According to r2SCAN, BaHNSr [Cm] (remark: doubtful: it includes the strain energy of another functional's geometry) has an alloy formation enthalpy from the P-3m1 parent compounds Ba2NH and Sr2NH of 5.205 meV per atom.
According to WC, Ba2Sr4N3H3 [C2/m] (remark: doubtful: it includes the strain energy of another functional's geometry) has an alloy formation enthalpy from the P-3m1 parent compounds Ba2NH and Sr2NH of 3.604 meV per atom.